Simulation summary

OH adlayer on the Al/Cu-terminated (101) surface of θ-CuAl₂, in-plane cell area 1.41 nm²
functional: RPBE//rev-vdW-DF2
remark: not checked against measurements; the surface itself rearranges
average formation energy per adsorbate with respect to H₂O and H₂ gases, 8.5 adsorbates/nm²: -0.90 eV